Computed values

Task: estimate the r2SCAN+rVV10 result for H2 adsorbed on hydroxylated monoclinic ZrO2(-111), with 4.5 bridging OH per nm², carrying the product of O-H* + Ru(dmpd)2 → O-Ru(dmpd)* + Hdmpd (1.33 nm² surface unit cell) (remark: not checked against measurements; includes a rearrangement of the surface; the precursor's own reaction is doubtful).
Answer: adsorption energy of the intact molecule, negative when bound -0.48 eV

Q: What does r2SCAN+rVV10 give for (cyclopentadienyl)tris(dimethylamido)zirconium adsorbed on clean TiN(100) surface (1.16 nm² surface unit cell) (remark: not checked against measurements; crowded by its periodic images)?
A: The adsorption energy of the intact molecule, negative when bound is -2.45 eV.

Task: estimate the optB88-vdW//r2SCAN+rVV10 result for dicarbonyl(cyclopentadienyl)(ethyl)ruthenium adsorbed on a full inhibitor layer of acetic acid (bound by AcOH + OH* → C2H3O2* + H2O; 3.4 per nm²), less one molecule per cell, on amorphous SiO2 surface bearing 4.1 OH groups per nm² (1.45 nm² surface unit cell) (remark: not checked against measurements; one patch of a glass that a learned potential made; the slab has a lower form).
Answer: adsorption energy of the intact molecule, negative when bound -0.91 eV

Q: What does rev-vdW-DF2//r2SCAN+rVV10 give for HfCl4 adsorbed on a full inhibitor layer of aniline (bound by aniline → aniline*; 0.9 per nm²) on non-crystalline Al2O3 with an areal fluorine density of 7.2 atoms nm⁻² (1.11 nm² surface unit cell) (remark: not checked against measurements; one patch of a glass that a learned potential made; the slab has a lower form)?
A: The adsorption energy of the intact molecule, negative when bound is -1.10 eV.

Q: What does optB88-vdW//r2SCAN+rVV10 give for dicarbonyl(cyclopentadienyl)cobalt adsorbed on a full inhibitor layer of butanethiol (bound by BuSH → C4H9S* + ½ H2; 6.1 per nm²) on bare Co(0001) (1.47 nm² cell) (remark: not checked against measurements)?
A: The adsorption energy of the intact molecule, negative when bound is -0.46 eV.

Task: estimate the optB88-vdW//r2SCAN+rVV10 result for tricarbonyl(trimethylenemethane)ruthenium adsorbed on a full inhibitor layer of aniline (bound by aniline + OH* → C6H6N* + H2O; 2.7 per nm²) on a-MoO3 surface (4.1 OH nm⁻²) representing the native oxide of molybdenum (1.46 nm² surface unit cell) (remark: not checked against measurements; one patch of a glass that a learned potential made).
Answer: adsorption energy of the intact molecule, negative when bound -1.03 eV

Q: What does rev-vdW-DF2//r2SCAN+rVV10 give for H2O adsorbed on a full inhibitor layer of butanethiol (bound by BuSH → C4H9S* + ½ H2; 6.1 per nm²) on clean W(110) surface (1.48 nm² surface unit cell) (remark: r2SCAN+rVV10 missed its lab check on layers' densities and losses; includes a rearrangement of the surface)?
A: The adsorption energy of the intact molecule, negative when bound is 0.04 eV.

Task: estimate the r2SCAN+rVV10 result for bis(hexafluoroacetylacetonato)copper adsorbed on a full inhibitor layer of butanethiol (bound by BuSH → C4H9S* + ½ H2; 6.1 per nm²) on clean Cu(111) surface (1.48 nm² surface unit cell) (remark: not checked against measurements).
Answer: adsorption energy of the intact molecule, negative when bound -1.05 eV

Q: What does optB88-vdW//r2SCAN+rVV10 give for Mo(CO)6 adsorbed on a full inhibitor layer of 3-hexyne (bound by hexyne → C6H9* + ½ H2; 3.3 per nm²) on clean Mo(110) surface (1.54 nm² surface unit cell) (remark: not checked against measurements)?
A: The adsorption energy of the intact molecule, negative when bound is -0.58 eV.

Q: What does r2SCAN+rVV10 give for tris(dimethylamino)silane adsorbed on a full inhibitor layer of butanethiol (bound by BuSH → C4H9S* + ½ H2; 5.7 per nm²), less one molecule per cell, on clean Ru(0001) surface (1.57 nm² surface unit cell) (remark: not checked against measurements)?
A: The adsorption energy of the intact molecule, negative when bound is -0.60 eV.

Task: estimate the rev-vdW-DF2//r2SCAN+rVV10 result for bis(ethylcyclopentadienyl)ruthenium adsorbed on a full inhibitor layer of (dimethylamino)trimethylsilane (bound by SiMe3(NMe2) → SiC5H14N* + ½ H2; 1.9 per nm²) on clean Ir(111) surface (1.59 nm² surface unit cell) (remark: not checked against measurements).
Answer: adsorption energy of the intact molecule, negative when bound -0.75 eV

Q: What does HSE06-D3(BJ)//r2SCAN+rVV10 give for diethylzinc adsorbed on a full inhibitor layer of aniline (bound by aniline + OH* → C6H6N* + H2O; 4.2 per nm²), less one molecule per cell, on amorphous HfO2 surface bearing 6.7 OH groups per nm² (1.19 nm² surface unit cell) (remark: not checked against measurements; one patch of a glass that a learned potential made)?
A: The adsorption energy of the intact molecule, negative when bound is -0.80 eV.